Formula & Space group & Case & Functional & Remark & Result \\
\hline
HfTi2Se6 & P-31m & - & BEEF-vdW & - & mean density of states in a window of roughly ±0.4 eV centred on E_F 0.354 states/eV per atom \\
CrMn2Ni & Fm-3m & +3.6% biaxial strain in the (001) plane, other dimensions held & r²SCAN & - & lowest zone-center optical phonon frequency (negative if imaginary) 146.4 cm⁻¹ \\
Pt4Cd & R-3m & - & r²SCAN & without LO-TO splitting & highest optical phonon frequency at Γ 184 cm⁻¹ \\
Sc4Bi3Te & Cmmm & - & HSE & - & calculated bandgap 0.00 eV \\
Ag2HgBr2I2 & P1 & +1.5% biaxial strain in the (010) plane, other dimensions held & HSE & - & calculated bandgap 2.32 eV \\
1T-PtSe2 & P-3m1 & +0.5% uniaxial strain along [11-20] & LDA & doubtful: it relaxed to a cell whose proportions differ from the given one's by over 8% & lowest zone-center optical phonon frequency (negative if imaginary) 162.5 cm⁻¹ \\
TiTaMnNi & F-43m & +1% biaxial strain in the (001) plane & r²SCAN & - & volume 13.8 Å3/atom \\
BN & F-43m & - & RPA@r²SCAN & - & relative energy E_rel (reference: P63/mmc structure) -12.03 meV atom⁻¹ \\
AlTiZnGa & Pmmm & - & r²SCAN & - & mean density of states in a window of roughly ±0.2 eV centred on E_F 0.276 states/eV per atom; average Fermi velocity 6.839 10⁵ m/s; Drude plasma energy ħω_p averaged over directions 5.184 eV; orientation-averaged ρλ product 14.57 10⁻¹⁶ Ω m² \\
Cd3ZnS3Te & P3m1 & +3% biaxial strain in the (0001) plane & GGA-PBEsol & - & volume 26.3 Å3/atom \\
InAl2BN4 & P-42m & +2.4% uniaxial strain along [001] & r²SCAN & - & calculated E_g^dir 2.601 eV \\
Pt4Al3Ga & Im-3m & - & r²SCAN & - & formation enthalpy -0.86 eV per atom \\
RbCdSb & P63/mmc & - & HSE & - & formation enthalpy -0.46 eV per atom \\
ZrVO4 & Pc & - & GGA-PBEsol & - & lowest zone-center optical phonon frequency (negative if imaginary) 130.0 cm⁻¹ \\
Sn2GeSi & P-4m2 & -0.5% biaxial strain in the (001) plane & revTPSS & - & ΔE vs. the undeformed cell 0.393 meV atom⁻¹; average in-plane stress (tensile positive) -0.468 GPa \\
Al6P2As3Sb & P-4m2 & - & GGA-PBEsol & doubtful & static dielectric constant κ 11.6 \\